1. Si (space group Fd-3m), substitutional Tl on the Si site at the (111) extrinsic stacking fault, charge -1: PBEsol on rescaled r²SCAN geometries (VASP) (remark: not checked against measurements) segregation energy at the site closest to the fault plane (negative = bound) -0.021 eV, E_seg at the most stable site near the fault, negative for binding -0.081 eV
2. InN (space group P6₃mc), manganese on an indium site at an I2-type (0001) stacking fault, charge -1: r²SCAN (remark: not checked against measurements) dopant segregation energy at the site closest to the fault plane, taken from the side of the polar fault with the lower dopant energy, negative values meaning segregation is favored 0.068 eV, minimum segregation energy over sites near the planar fault, for the side of the polar fault on which the defect has the lower energy, negative if bound to the fault -0.003 eV
3. substitutional Ti at the Co site 0.1 Å below the Co/Si-terminated CoSi(100) surface: RPBE on rescaled rev-vdW-DF2 geometries (remark: the same calculation in rev-vdW-DF2 missed its lab check on pure metals) segregation energy relative to the equivalent site 4.3 Å below the surface (negative if this site is favored) -1.01 eV
4. C (space group Fd-3m), Ga solute atom at an C lattice site, coherent TB on (111),, charge 0, with its carrier, as in a heavily doped crystal: HSE06 on r²SCAN geometries (remark: not checked against measurements; the cell has little or no gap) segregation energy at the site closest to the fault plane (negative = bound) -0.361 eV
5. InP (space group F-43m), C on P's site at the coherent twin boundary on (111), a rotation twin, charge -1: HSE06 on r²SCAN geometries (VASP) (remark: not checked against measurements; uncertain by about 0.005 eV from the potential step across the fault) dopant segregation energy at the site closest to the fault plane, taken from the side of the polar fault with the lower dopant energy, negative values meaning segregation is favored 0.021 eV, minimum segregation energy over sites near the planar fault, for the side of the polar fault on which the defect has the lower energy, negative if bound to the fault 0.009 eV
6. Rh (space group Fm-3m), Cu substituting for Rh at the unstable stacking fault for 1/6[11-2] slip on (111): PBEsol on r²SCAN geometries (remark: not checked against measurements) segregation energy at the site closest to the fault plane (negative = bound) -0.131 eV
7. AlN (space group P6₃mc), iron on an aluminum site at an I2-type (0001) stacking fault, charge 0: r²SCAN (remark: not checked against measurements) segregation energy at the site closest to the fault plane (negative = bound) -0.104 eV, change in fault energy per 1% of sites, estimated for a dilute random solid solution -2.6 mJ/m²
8. Mo (space group Im-3m), La substituting for Mo at the unstable stacking fault for 1/2[1-11] slip on (110): PBEsol on r²SCAN geometries (remark: not checked against measurements; the reference site may not be converged) segregation energy at the site closest to the fault plane (negative = bound) -1.144 eV
9. Ru (space group P6₃/mmc), platinum on a ruthenium site at an I2-type (0001) stacking fault: r²SCAN (remark: not checked against measurements) segregation energy at the site closest to the fault plane (negative = bound) -0.359 eV
10. GaSb (space group F-43m), Mn solute atom at an Ga lattice site, coherent TB on (111),, a rotation twin, charge -1: r²SCAN (remark: not checked against measurements) dopant segregation energy at the site closest to the fault plane, taken from the side of the polar fault with the lower dopant energy, negative values meaning segregation is favored -0.010 eV
11. Zr (space group P63/mmc), Zr vacancy at the I2 stacking fault on (0001): RPBE on r²SCAN geometries (remark: not checked against measurements) segregation energy at the site closest to the fault plane (negative = bound) 0.037 eV, E_seg at the most stable site near the fault, negative for binding -0.057 eV
12. GaAs (space group F-43m), Ca on Ga's site at the coherent twin boundary on (111), a rotation twin, charge -1: PBEsol on rescaled r²SCAN geometries (VASP) (remark: not checked against measurements; uncertain by about 0.005 eV from the potential step across the fault) dopant segregation energy at the site closest to the fault plane, taken from the side of the polar fault with the lower dopant energy, negative values meaning segregation is favored -0.070 eV, minimum segregation energy over sites near the planar fault, for the side of the polar fault on which the defect has the lower energy, negative if bound to the fault -0.095 eV
13. CdS (space group P6₃mc), selenium on a sulfur site at an I2-type (0001) stacking fault, charge 0: PBEsol on r²SCAN geometries (remark: not checked against measurements) segregation energy at the site closest to the fault plane (negative = bound) -0.008 eV
14. TiSi₂ (space group Fddd), substitutional In on the Si site at a stacking fault on the (001) plane, with a shift of 1/4[110], axes b < a < c: r²SCAN (remark: not checked against measurements) segregation energy at the site closest to the fault plane (negative = bound) -0.089 eV
15. AlRu (space group Pm-3m), molybdenum on a ruthenium site at an antiphase domain boundary lying on (112), with a shift of 1/2[11-1], after sliding sideways from the ideal structure: RPBE on r²SCAN geometries (remark: not checked against measurements) segregation energy at the site closest to the fault plane (negative = bound) -0.964 eV
16. Au (space group Fm-3m), substitutional Ag on the Au site at the (111) intrinsic stacking fault: r²SCAN (VASP) (remark: not checked against measurements) segregation energy at the site closest to the fault plane (negative = bound) 0.002 eV, E_seg at the most stable site near the fault, negative for binding -0.001 eV